First-principles data

r²SCAN+rVV10 predicts that grumiplucite (Bi₂HgS₄) (C2/m) has a magnetization M of 0.00 μ_B/atom.
GGA-PBEsol gives Pt₃Ga₅As (I-4m2) a magnetization M of 0.00 μ_B/atom.
r²SCAN+rVV10 predicts that Sn₃SiS₂F₆ (P31m) has a magnetization M of 0.00 μ_B/atom.
r²SCAN+rVV10 predicts that Ca2ThSn2As4 (P-3m1) has a magnetization M of 0.00 μ_B/atom.
HSE06 predicts that Li8N2Te (I41md) has a magnetization M of 0.00 μ_B/atom.
r²SCAN+rVV10 gives Li5Cu2Ge2 (P-3m1) a magnetization M of 0.00 μ_B/atom.
r²SCAN gives Li₃SiO₃F (Cmc2₁) a magnetization M of 0.00 μ_B/atom.
r²SCAN+rVV10 predicts that antiperovskite Ce₃AlN has a magnetization M of 0.50 μ_B/atom.
r²SCAN+rVV10 gives BaBe₂P₂ (I4/mmm) a magnetization M of 0.00 μ_B/atom.
r²SCAN gives ZnF2 (Pa-3) a magnetization M of 0.00 μ_B/atom.
r²SCAN predicts that TiFe₃ (Fm-3m) has a magnetization M of 1.35 μ_B/atom.
r²SCAN gives CaY₂Zn₄Ge₂ (P-3m1) a magnetization M of 0.00 μ_B/atom.
r²SCAN+rVV10 gives KBa₃SrBi₃ (P6₃22) a magnetization M of 0.00 μ_B/atom.
r²SCAN predicts that Al₃B₄N (P3m1) has a magnetization M of 0.00 μ_B/atom.
r²SCAN predicts that Sr₂Ge (Fm-3m) has a magnetization M of 0.00 μ_B/atom.
r²SCAN predicts that LiCaCu₂P₂ (P-3m1) has a magnetization M of 0.00 μ_B/atom.
HSE06 predicts that Li₂TiO₃ (C2/m) has a magnetization M of 0.00 μ_B/atom.
r²SCAN gives Li2BaPb (Pmmn) a magnetization M of 0.00 μ_B/atom.
r²SCAN+rVV10 gives Rb2ZnTe4 (Cmcm) a magnetization M of 0.00 μ_B/atom.
optB86b-vdW predicts that La₂PI₂ (P-3m1) has a magnetization M of 0.00 μ_B/atom.
r²SCAN predicts that Nd₂Ti₃O₉ (C2/m) (remark: 4f moments left out) has a magnetization M of 0.00 μ_B/atom.
vdW-DF-cx gives RaHgTeS (P6₃mc) a magnetization M of 0.00 μ_B/atom.
r²SCAN gives KMo2O6 (Fm-3m) a magnetization M of 0.00 μ_B/atom.
r²SCAN predicts that RbCd₂ (Fd-3m) has a magnetization M of 0.00 μ_B/atom.